DFT results

crystal & space group & theory & cell volume per atom [Å^3/atom] \\
\hline
MgCoRh2C & P4/mmm & DFT-r2SCAN & 12.4 \\
NaLaCu2F8 & I422 & DFT-r2SCAN & 13.3 \\